Computed values

r2SCAN on HSE06 geometries predicts that La on Hf's site next to a vacancy of O in monoclinic HfO2 (space group P21/c) (charge -2, spin 1/2, on the O site with 3 Hf at a mean 2.08 Å, about C1 symmetry, nucleus: La with 7 O at 2.25 to 3.15 Å, part of the defect, 3.49 Å from the atom with the most spin) has a net spin on the atom (in its Voronoi cell) of 0.024 electrons.

HSE06 hybrid DFT predicts that a defect pair of a substitutional Sn dopant and F in an interstitial position ($\mathrm{Sn_{Si}}$–$\mathrm{F_{i}}$) in Si (charge 0, spin 1/2, about Cs symmetry, nucleus: F with 1 Si at 1.66 Å and 1 Sn at 2.20 Å, part of the defect, 2.2 Å from the atom with the most spin) (remark: this charge is never the stable one; probably depends on the cell's size) has a net spin on the atom (in its Voronoi cell) of 0.024 electrons, a net s spin on the atom (in its PAW sphere) of 0.002 electrons and a net p spin on the atom (in its PAW sphere) of 0.002 electrons.

r2SCAN on HSE06 geometries gives Y at the Si position ($\mathrm{Y_{Si}}$) in 4H-SiC (space group P6$_3$mc) (4H polytype, charge 0, spin 1/2, on the quasi-cubic site of Si, about Cs symmetry, nucleus: C with 4 Si at 1.91 to 1.95 Å and 1 Y at 2.91 Å, 3.2 Å from the atom with the most spin) a net spin on the atom (in its Voronoi cell) of 0.029 electrons.

DD-PBE0 on HSE06 geometries predicts that Y at the Si position ($\mathrm{Y_{Si}}$) in quartz (SiO$_2$) (space group P3$_2$21) (charge +1, spin 1, about C1 symmetry, nucleus: Si with 4 O at 1.59 to 1.67 Å, 3.94 Å from the atom with the most spin) (remark: a lower, rearranged state exists) has a net spin on the atom (in its Voronoi cell) of -0.008 electrons.

r2SCAN on HSE06 geometries predicts that B at the Si position ($\mathrm{B_{Si}}$) in beta-Si$_3$N$_4$ (space group P6$_3$/m) (charge 0, spin 1/2, about Cs symmetry, nucleus: Si with 4 N at 1.72 to 1.81 Å, 1.81 Å from the atom with the most spin, mean of 2 alike) has a net spin on the atom (in its Voronoi cell) of -0.002 electrons.

HSE06 hybrid DFT predicts that a defect pair of a Ge-site vacancy and F in an interstitial position ($\mathrm{V_{Ge}}$–$\mathrm{F_{i}}$) in zinc-blende SiGe (an ordered alloy, charge -2, spin 1/2, about Cs symmetry, nucleus: Si with 4 Ge at 2.41 to 2.45 Å, 2.45 Å from the atom with the most spin, mean of 2 alike) has a net spin on the atom (in its Voronoi cell) of 0.060 electrons, a net s spin on the atom (in its PAW sphere) of 0.005 electrons, a net p spin on the atom (in its PAW sphere) of 0.017 electrons and a net d spin on the atom (in its PAW sphere) of 0.002 electrons.

PBEsol on HSE06 geometries gives Cu at the Si position ($\mathrm{Cu_{Si}}$) in sinoite (Si$_2$N$_2$O) (charge 0, spin 3/2, about C1 symmetry, nucleus: Si with 1 O at 1.62 Å and 3 N at 1.71 to 1.73 Å, 3.16 Å from the atom with the most spin) a net spin on the atom (in its Voronoi cell) of 0.005 electrons.